Calculated properties

Zr2Pt2InSb (No. 122) | r2SCAN | elastic modulus c11: 219 GPa | elastic modulus c12: 104 GPa | elastic modulus c13: 104 GPa | elastic modulus c33: 216 GPa | elastic modulus c44: 71.8 GPa | elastic modulus c66: 72.1 GPa
Y2MgAg (No. 123) | r2SCAN | elastic modulus c11: 99.0 GPa | elastic modulus c12: 21.1 GPa | elastic modulus c13: 44.5 GPa | elastic modulus c33: 81.4 GPa | elastic modulus c44: 43.8 GPa | elastic modulus c66: 24.2 GPa